| Compound | Case | Method | Remark | NQCC C_Q for ¹⁷O [MHz] | Asymmetry parameter η of the electric field gradient tensor |
|---|---|---|---|---|---|
| amorphous In-Zn oxide (In:Zn = 1:1) | O atom (bonded to 2 In and 2 Zn; to 1 In and 3 Zn without the defect; 2.54 Å from the defect) at interstitial H (charge -1; as a hydroxyl; nearest metals Zn at 2.3 Å, In at 2.5 Å, Zn at 2.5 Å, Zn at 2.7 Å and In at 3.0 Å) | r²SCAN | such values missed their lab check; a learned potential made the glass; it may ionize in a larger cell; metals trap two of the electrons, and in HSE06 such forms are almost never as stable as charge +1; includes a lasting rearrangement of the glass | 2.15 | 0.31 |